Simulation summary

According to HSE06, amorphous indium silicon oxide (In:Si = 5:1 in atomic ratio) with interstitial hydrogen (remark: a learned potential made the glass; probably too shallow; leaves out levels buried in the valence band) has a scatter (standard deviation) over sites of the occupied Kohn-Sham level of H, q = -1 of 0.23 eV.